DFT results

When the reaction Ru(CH3C(O)CHC(CH2)O)(acac)2* → Ru(acac)2* + CH3C(O)CHC(CH2)O* on Ru(10-15) (acac: acetylacetonate) is calculated with harmonic transition-state theory on r2SCAN+rVV10//rev-vdW-DF2 (remark: the same calculation in rev-vdW-DF2 missed its lab check on barriers), the log10 of the forward rate constant in s⁻¹ (200 °C) is 6.8, the log10 of the forward rate constant in s⁻¹ (300 °C) is 8.1, the log10 of the forward rate constant in s⁻¹ (400 °C) is 9.0 and the log10 of the backward rate constant in s⁻¹ (300 °C, per site at unit coverages) is -3.3.
We ran harmonic transition-state theory on rev-vdW-DF2 on the reaction Mo(N(CH3)2)4* → Mo(N(CH3)2)3* + N(CH3)2* on Mo(110) precovered with 1.7 N(CH3)2 per nm² (1.75 nm² cell) (remark: this method missed its lab check on clean surfaces' barriers; may be too fast, as any rise to the separated fragments isn't counted) and found that its log10 of the forward rate constant in s⁻¹ (200 °C) is 12.2, its log10 of the forward rate constant in s⁻¹ (300 °C) is 12.3, its log10 of the forward rate constant in s⁻¹ (400 °C) is 12.4 and its log10 of the reaction probability per collision from the gas (300 °C, if the layer doesn't block it) is 0.0.